| crystal | space group | theory | remark | formation energy [eV/atom] |
|---|---|---|---|---|
| ScBiO4 | P2/c | HSE06 | - | -2.0 |
| Zn$_{3}$Ge$_{3}$P$_{3}$Sb$_{2}$As | Cm, No. 8 | SG4 | - | -0.1 |
| intermetallic MgSc$_{2}$In | Pmmm, No. 47 | WC | - | -0.3 |
| intermetallic MgZrNi$_{4}$ | F-43m, No. 216 | LDA | - | -0.5 |
| iron palladium phosphide Fe$_{3}$PdP | Pm-3m, No. 221 | SCAN | - | 0.3 |
| hafnium titanium tin carbide Hf$_{2}$TiSnC$_{4}$ | P3m1, No. 156 | HSE06 | - | -0.1 |
| InCuHfSe3 | Cmcm | LDA | doubtful: it includes the strain energy of another functional's geometry | -0.8 |
| intermetallic Ba$_{4}$Mg | I4/m, No. 87 | PBEsol | - | 0.0 |
| beryllium cadmium zinc oxide BeCdZn$_{2}$O$_{4}$ | R3m, No. 160 | SevenNet-0 (machine-learned potential) | - | -1.5 |
| CaPtBN | P4/nmm, No. 129 | LDA | - | -1.2 |
| Cd3ZnHgSe3Te2 | Cm | LDA | doubtful: it includes the strain energy of another functional's geometry | -0.4 |
| scandium gallium aluminum nitride ScGaAl$_{2}$N$_{4}$ | P3m1, No. 156 | WC | doubtful: it includes the strain energy of another functional's geometry | -1.4 |